crystal  symmetry  case  theory  remark  result
SnSiO4  Pc  +2% uniaxial strain along [010]  DFT-PBEsol  -  strain-induced change in total energy 0.269 meV/atom; σ (uniaxial, tension positive) 0.482 GPa
FePtNi6  P4/mmm  -4.5% biaxial strain in the (001) plane  DFT-PBEsol  -  N(E) within ~0.2 eV of EF 1.276 states/eV per atom; spin polarization ratio near the Fermi energy -62.20 %; maximum site-projected spin moment 2.750 Bohr magnetons; average in-plane stress (σxx + σyy)/2 (tensile > 0) -17.61 GPa
WMoN₂  P6₃/mmc  +3% strain applied along the [1-100] axis  MACE-MPA-0 (machine-learned potential)  -  V/N 10.0 Å³/atom
MoIr₂B₄  Immm  -  MACE-MPA-0 (machine-learned potential)  doubtful: it relaxed to a cell whose proportions differ from the given one's by over 8%; without LO-TO splitting  highest phonon wavenumber at q = 0 (without LO–TO splitting) 714 cm-1
BaSrHf₂O₆  Amm2  -  hybrid DFT (HSE06)  -  calculated smallest valence-to-conduction band gap at the same k-point 4.630 eV
MoReS4  -  sheet  DFT-PBE  -  work function Φ 4.51 eV
Sc₄GaN₅  I4/mmm  -  SCAN  doubtful: it includes the strain energy of another functional's geometry  formation enthalpy -1.78 eV/atom
VHfTaTe6  P3m1  -  PBE+D3(BJ)  -  N(E) within ~0.2 eV of EF 0.611 states/eV per atom; spin polarization ratio near the Fermi energy 32.73 %; maximum site-projected spin moment 1.351 Bohr magnetons